PET-MAD-S 1.6 (machine-learned potential) gives Ir₂CdGa (Fm3̄m) a formation enthalpy of -0.04 eV atom⁻¹.
mBEEF predicts that ordered Sc₄.₅Al₁.₅N (P3̄m1) (+3% biaxial strain in the (0001) plane) has a DOS within ~0.4 eV of EF of 0.812 states/eV per atom.
r2SCAN+D3(BJ)-ATM predicts that Ca₂Sb₂O₇ (P2₁) has a lowest ω_opt(Γ) (< 0 if imaginary) of 54.58 1/cm.
OFR2 predicts that HfTaW₂C₄ (C2/m) (+1.6% biaxial strain in the (001) plane) has a DOS within ~0.2 eV of EF of 0.239 states/eV per atom, an E_strained − E_unstrained of 11.51 meV per atom and an average in-plane stress (tensile positive) of 10.79 GPa.
DFT-r2SCAN gives Zn₄GaAlO₇ (P6₃/mmc) a volumetric mass density of 5.500 g/cm³, a mean NN distance of 1.937 Å, a lattice parameter a of 3.157 Å, a c-axis length of 32.89 Å and an average Ga-site bond length (6 nearest neighbors) of 2.060 Å.
MS0 predicts that Na₂ScRuO₆ (Fm3̄m) has a formation enthalpy of -1.83 eV atom⁻¹.
MACE-MPA-0 (machine-learned potential) gives rutile RuO₂ (-3% biaxial strain in the (001) plane, other dimensions held) an E_strained − E_unstrained of 29.06 meV per atom and an average in-plane stress (tensile positive) of -15.25 GPa.
PBEsol+D3 predicts that C₆H₅I₂N (P2₁2₁2₁) (+2% biaxial strain in the (010) plane, other dimensions held) has a calculated band gap Eg of 2.86 eV.
r2SCAN+D3(BJ) predicts that C4H12CuN2O6 (C2/c) has a formation enthalpy of -0.69 eV atom⁻¹.
DFT-r2SCAN gives Mg₄CuPdGe₂ (P6̄m2) (+1% uniaxial strain along [1-100]) a strain averaged over the two transverse directions of -0.414 %.
revTPSS gives HgSnBi2 (Pmmn) a DOS within ~0.2 eV of EF of 0.493 states/eV per atom.
r2SCAN+rVV10 predicts that RuSn8 (P-62m) has a DOS within ~0.2 eV of EF of 0.546 states/eV per atom.
MACE-MPA-0 (machine-learned potential) gives Mn₅In (Cmmm) a volume of 13.1 Å³/atom.
DFT-r2SCAN predicts that Sr₂Pt₃AuSn₄ (P4̄m2) has a volume of 23.6 Å³/atom.
GW (G0W0 from HSE06) gives zinc-blende CdSe (F-43m) (+2.4% biaxial strain in the (110) plane, other dimensions held) a calculated minimum direct band gap of 1.640 eV. Experiment gives unstrained CdSe (zincblende, F-43m) a band gap of 1.67 eV.
RPA@r2SCAN predicts that AgCuIn₂ (P6̄m2) has a formation enthalpy of 0.07 eV atom⁻¹.